DFT results

BiAlF6 (R-3) | DFT-r2SCAN | total magnetic moment per atom: 0.00 μB per atom
CsMnCu3As2 (P-3m1) | r2SCAN+rVV10 | ΔHf: -0.27 eV/atom
CsAg2I2Cl (P4/mmm) | DD-r2SCANH with spin-orbit coupling | Eg^dir − Eg (DD-r2SCANH): 0.64 eV
RhPS (Pmn2_1) | DFT-r2SCAN | mass per unit volume: 5.91 g/cm^3 | crystal binding energy relative to isolated atoms: 4.77 eV/atom; vs experiment: RhPS (pyrite type): density 6.14 g/cm³ (298 K, X-ray density)
Li2FeCl4 (Imma) | r2SCAN+U | total magnetic moment per atom: 0.00 μB per atom
olivine LiMnPO4 | DFT-r2SCAN | maximum local magnetic moment: 4.20 Bohr magnetons | magnetisation μ0M: 0.00 T | energy gain of the FM state over the most stable alternative spin configuration: -20.9 meV per magnetic atom; vs experiment: ordered moment 5.2 μB (olivine, for Mn, neutron diffraction)
Ba2FeWO6 (Fm-3m) | DFT-r2SCAN | mass per unit volume: 7.63 g/cm^3 | E_compound − E_competing phases: -2 meV/atom | crystal binding energy relative to isolated atoms: 6.04 eV/atom | DOS at EF: 0.21 per eV per atom
LiCu3SeS (P2_1/m) | DFT-r2SCAN | ΔHf: -0.43 eV/atom
CsCuBrCl2 (I4/mcm) | r2SCAN+rVV10 | V/N: 27.0 Å^3/atom
Ti2Ni2GeSi (P2_1/m) | DFT-r2SCAN | ΔHf: -0.79 eV/atom
SiH3F (Pnma) | r2SCAN+D4 | V/N: 12.9 Å^3/atom
MgIn2S4 (P3m1) | DFT-r2SCAN | mass per unit volume: 3.72 g/cm^3 | E_compound − E_competing phases: 81 meV/atom | crystal binding energy relative to isolated atoms: 3.58 eV/atom; vs experiment: MgIn2S4 (spinel, Fd-3m): density 4.132 g/cm³ (X-ray density)
CsAgBi2S4 (Cmc2_1) | r2SCAN+D3 | mass per unit volume: 5.83 g/cm^3 | E_compound − E_competing phases: 23 meV/atom
TlTaF6 (R-3) | DFT-r2SCAN | mass per unit volume: 6.37 g/cm^3 | crystal binding energy relative to isolated atoms: 5.12 eV/atom
ZnCrSe2 (I-42d) | DFT-PBE | total magnetic moment per atom: 1.00 μB per atom
V5SnB2 (I4/mcm) | DFT-r2SCAN | mass per unit volume: 6.60 g/cm^3 | crystal binding energy relative to isolated atoms: 5.30 eV/atom | DOS at EF: 0.55 per eV per atom